Computed values

## MgO in Fm-3m, vacancy of Mg, charge +2, spin 2, about D4h symmetry, nucleus: Mg with 6 O at 2.06 to 2.11 Å, 4.74 Å from the atom with the most spin, mean of 2 alike
HSE06 results
remark: HSE06, which gave the structure, may spread the hole too far; the isotropic part lacks core polarization
isotropic part of the ²⁵Mg hyperfine tensor: 0.46 MHz
²⁵Mg axial hyperfine parameter b (A∥ = a + 2b): -0.10 MHz

## alpha-aluminum(III) oxide, Al-site Mg, charge +1, spin 1, about C1 symmetry, nucleus: Mg with 6 O at 1.94 to 2.36 Å, part of the defect, 2.36 Å from the atom with the most spin
r2SCAN on HSE06 geometries results
remark: the isotropic part lacks core polarization
isotropic part of the ²⁵Mg hyperfine tensor: 0.92 MHz
²⁵Mg axial hyperfine parameter b (A∥ = a + 2b): -0.29 MHz

## beta-Ga2O3 in C2/m, Mg on Ga's site next to interstitial H, charge +1, spin 1/2, on the Ga site with 6 O at a mean 2.00 Å, about C1 symmetry, nucleus: Mg with 6 O at 1.97 to 2.18 Å, part of the defect, 2.13 Å from the atom with the most spin
PBEsol on HSE06 geometries results
remark: the isotropic part lacks core polarization
isotropic part of the ²⁵Mg hyperfine tensor: 1.93 MHz
²⁵Mg axial hyperfine parameter b (A∥ = a + 2b): -0.16 MHz

## 4H-carborundum, Si-site Mg next to a vacancy on the C sublattice, 4H polytype, charge -1, spin 1/2, on the hexagonal site of C and the quasi-cubic site of Si, about Cs symmetry, nucleus: Mg with 3 C at 2.09 to 2.12 Å, part of the defect, 3.0 Å from the atom with the most spin
DD-PBE0 on HSE06 geometries results
remark: the isotropic part lacks core polarization
isotropic part of the ²⁵Mg hyperfine tensor: 1.31 MHz
²⁵Mg axial hyperfine parameter b (A∥ = a + 2b): -0.27 MHz